| Crystal | Symmetry | Case | Functional | Remark | Result |
|---|---|---|---|---|---|
| α-cristobalite SiO2(101) with 4.9 single silanols per nm² | - | etch step (*O)3Si(NH2) + HF(g) → (*O)3SiF + NH3(g) (HF replacing NH2), 1.63 nm² cell | HSE06-D3(BJ)//r²SCAN+rVV10 with a ωB97M-V cluster correction | r2SCAN+rVV10 missed its lab check on barriers | energy barrier from the adsorbed reactants to the transition state 0.94 eV; barrier height relative to the separated reactants 0.22 eV; activation energy of the reverse reaction starting from the adsorbed products 1.20 eV |
| vapor-phase SiH2 insertion into a bond of WOF4 producing WO(SiH2F)F3 | - | - | r²SCAN-D4//ωB97X-D3(BJ) | the same calculation in ωB97M-V missed its lab check on transition metals' reaction enthalpies | ΔH_rxn at 298 K -228.5 kJ mol⁻¹ |
| bixbyite diindium trioxide | - | Cu in an interstitial position, in the lowest form on its migration path | DFT-PBEsol | not checked against measurements | lowest principal value of the force dipole tensor at defect charge q = +1, Fermi level at the top of the valence band (positive when it dilates the crystal) 7.3 eV; elastic dipole tensor, middle principal component, q = +1, EF at VBM, positive if the defect expands the lattice 13.6 eV; most positive principal value of the elastic dipole tensor for charge state +1, Fermi level pinned at the VBM (positive for an expansive defect) 14.0 eV |
| MoSi2(10-11) surface reaction CH3OH* → CH3O* + H* (hexagonal crystal structure, Si-terminated slab) | - | - | harmonic transition-state theory on r²SCAN+rVV10//rev-vdW-DF2 | the same calculation in rev-vdW-DF2 missed its lab check on barriers | log10 kf(200 °C) in s⁻¹ 10.6; log10 kf(300 °C) in s⁻¹ 11.0; log10 kf(400 °C) in s⁻¹ 11.2; base-10 logarithm of the per-site reverse rate constant in s⁻¹ at 300 °C and unit coverages -1.4; log10 of the reactive sticking probability at 300 °C -0.1 |
| wurtzite Al0.75Sc0.25N containing 8.33 at.% gallium relative to total cations | - | (0001) film at -1% biaxial strain, one quasi-random Al32Sc12Ga4N48 cell, uniform polarization reversal through the layered hexagonal structure | DFT-r2SCAN | - | switched charge density along c divided by two (Ps) 124.0 μC/cm2 |
| a-InGaZnO4 | - | In atom (neighbours O at 2.09, 2.10, 2.12, 2.17 and 2.50 Å; nearest metal In at 3.18 Å; 2.4 Å from the defect) at an O vacancy (charge +2; the missing O was bonded to 3 In and 1 Zn; nearest metals In at 2.1 Å, Zn at 2.2 Å, In at 2.4 Å, In at 2.9 Å and Ga at 3.0 Å) | HSE06 ΔSCF on r²SCAN geometries | not checked against measurements; a learned potential made the glass; without the cell's charged background, about 0.2 eV higher per unit of positive charge | In 3d XPS binding energy shift vs. the mean over In atoms in the defect-free film 0.54 eV |
| interfacial C at coincident Mo(110)/Ti(0001) | - | one solute atom per 1.05 nm², matched at 15:14 surface cells, rotated by 0.4°, Ti strained by 1.4% and -0.6% | DFT-r2SCAN | not checked against measurements; an idealized interface, with no sites tried inside the Ti; the partner has distorted | segregation energy at the most stable site, relative to an interstitial site in bulk Mo (negative = favorable segregation) -2.74 eV |
| amorphous Si3N4 surface with 4.3 NH2 nm⁻² and 4.3 NH nm⁻² | - | reaction Ru(tmm)(CO)3 → Ru(tmm)(CO)2* + CO (Ru(tmm)(CO)3 = tricarbonyl(trimethylenemethane)ruthenium) at a full inhibitor layer of benzenethiol (bound by PhSH + NH2* → C6H5S* + NH3; 3.4 per nm²), 1.16 nm² cell | rev-vdW-DF2//r²SCAN+rVV10 | not checked against measurements; its edge-sharing tetrahedra may be unusually reactive; one patch of a glass that a learned potential made; the slab has a lower form | ΔEr for forming the adsorbed products from the non-interacting reactants 2.56 eV; reaction energy to the fully separated products, referenced to the separated reactants 2.70 eV |
| β-carborundum | - | P in an interstitial position, charge +5, no free-carrier scattering, 1e20 defects/cm³ | r²SCAN + T-matrix and Boltzmann transport | this method missed its lab check on dopants that give free carriers; the defect's scattering is probably a little low; may not be converged in the phonon mesh | LTC at room temperature with the defect modelled as massless and altering only the interatomic force constants 272 W m⁻¹ K⁻¹ |
| IrAl | Pm-3m | Cu replacing Al | RPBE + defect scattering theory | not checked against measurements; may not be converged with the cell's size; spin-orbit coupling would change it | residual resistivity per atomic percent in the dilute limit 6.35 μΩ cm per at.% |
| unimolecular gas-phase decomposition of Ti(SH)2 to Ti(SH) + SH | - | - | B2GP-PLYP-D3(BJ)//ωB97X-D3(BJ) | not checked against measurements | 0 K bond dissociation energy 3.77 eV |
| α-aluminum(III) oxide | - | pair made of C replacing Al and N replacing O, charge 0, C1 symmetry, local vibrational mode: the 3rd highest of 3 | RPBE at r²SCAN's lattice | its lab check passed, but had no case like this | harmonic vibrational wavenumber 974 1/cm |